DFT results

Calculations on Al₃Cu₂ [P-3m1, no. 164] (-1% (0001) biaxial strain) with PET-MAD-S 1.6 (machine-learned potential) yield an energy difference ΔE with respect to the unstrained lattice of 2.346 meV per atom and an average in-plane normal stress (+ tensile, − compressive) of -2.594 GPa.
With Stillinger-Weber (force field), we obtain for wurtzite ZnS [P63mc] (-3% biaxial strain in the (11-20) plane) an energy difference ΔE with respect to the unstrained lattice of 13.66 meV per atom and an average in-plane normal stress (+ tensile, − compressive) of -4.159 GPa.
Calculations on KO₃Br [R3m, no. 160] (+2.4% (0001) biaxial strain) with vdW-DF-cx yield an energy difference ΔE with respect to the unstrained lattice of 2.765 meV per atom and an average in-plane normal stress (+ tensile, − compressive) of 1.096 GPa.
With GFN1-xTB (tight binding), we obtain for alpha-Sn [Fd-3m] (+0.8% biaxial strain in the (110) plane) an energy difference ΔE with respect to the unstrained lattice of 1.409 meV per atom and an average in-plane normal stress (+ tensile, − compressive) of 0.775 GPa.
With Stillinger-Weber (force field), we obtain for hexagonal gallium(III) nitride (+1.6% (11-20) biaxial strain) an energy difference ΔE with respect to the unstrained lattice of 7.027 meV per atom and an average in-plane normal stress (+ tensile, − compressive) of 6.052 GPa.
Calculations on ordered Ge₀.₂₅Si₀.₇₅ [P3m1, no. 156] (+1.6% biaxial (0001) strain at constant perpendicular cell length) with Tersoff (force field) yield an energy difference ΔE with respect to the unstrained lattice of 7.338 meV per atom and an average in-plane normal stress (+ tensile, − compressive) of 3.441 GPa.
With r²SCAN, we obtain for alpha-gallium (uniaxially strained by +1% along [100]) (remark: doubtful) an energy difference ΔE with respect to the unstrained lattice of 0.461 meV per atom.
With PET-OMAD-S (machine-learned potential), we obtain for AlB2-type VB2 [P6/mmm] (+0.75% uniaxial strain along [11-20]) an energy difference ΔE with respect to the unstrained lattice of 0.853 meV per atom and an applied uniaxial stress (σ > 0 for tension) of 4.597 GPa.